Simulation summary

a-InGaZnO4 (cooling rate 270 K/ps), Zn atom (with a share of the trapped electrons; neighbours O at 1.92, 2.10 and 2.19 Å; nearest metal In at 2.68 Å; 1.73 Å from the defect) at an O vacancy (charge 0; the missing O was bonded to 1 In and 3 Zn; nearest metals In at 1.4 Å, Zn at 1.7 Å, Zn at 2.1 Å, Zn at 2.4 Å and Ga at 3.7 Å) | r2SCAN (remark: such values missed their lab check; a learned potential made the glass) | ⁶⁷Zn quadrupolar coupling constant C_Q: -27.8 MHz | asymmetry parameter of the nuclear quadrupole interaction: 0.60